compound & case & method & length of the breaking C-H bond in the transition state [Å] & magnitude of the imaginary vibrational wavenumber at the saddle point, slab kept rigid [1/cm] & net adsorbate charge at the transition state from Bader analysis [e] & zero-point vibrational energy correction to the forward reaction barrier [eV] \\
\hline
elementary step CH$_3$OH(ad) → CH$_2$OH(ad) + H(ad) on acac-modified Rh(111) (ligand density 1.3 nm⁻²) & 1.57 nm² cell, acac: acetylacetonate & rev-vdW-DF2 & 1.50 & 860 & 0.07 & -0.15 \\
reaction Ru(C6H6)(chd)* → Ru(cyclo[CH2CHCHCHCHCH])(C6H6)* + H* on Al-terminated RuAl(100) precovered with 1.9 CH3CH(CH2)CH3 per nm² & 1.61 nm² cell, chd: 1,3-cyclohexadiene & rev-vdW-DF2 & 1.59 & 1300 & -0.69 & -0.12 \\
*Ir(CH$_2$CHCH$_2$)$_3$ → *Ir(CH$_2$CHCH$_2$)$_2$(CH$_2$CCH$_2$) + *H on CO*-precovered Ir(211), 7.7 CO* nm⁻² & slab cell with a surface area of 1.82 nm² & rev-vdW-DF2 & 1.49 & 761 & 0.13 & -0.19 \\
CH$_3$OH(ads) → CH$_2$OH(ads) + H(ads) on Mo(321) at a F precoverage of 10.8 nm⁻² & slab cell with a surface area of 1.11 nm² & rev-vdW-DF2 & 1.50 & 1029 & -0.24 & -0.19 \\
CH$_2$CCHCCH$_2$* dissociating to CH$_2$CCHCCH* + H* on Al/Cu-terminated η2-CuAl(001) (b < c < a) & - & rev-vdW-DF2 & 1.80 & 904 & -2.95 & -0.21 \\
*CH$_3$CHCH$_2$ → *CH$_2$CHCH$_2$ + *H on Ni$_2$Al$_3$(10$\bar{1}$1) (Al-terminated) & - & rev-vdW-DF2 & 1.73 & 649 & -1.43 & -0.15 \\
*HCOOH → *COOH + *H on CH$_3$*-precovered Ru(0001), 5.9 CH$_3$* nm⁻² & slab cell with a surface area of 1.02 nm² & rev-vdW-DF2 & 1.34 & 213 & -0.59 & -0.11 \\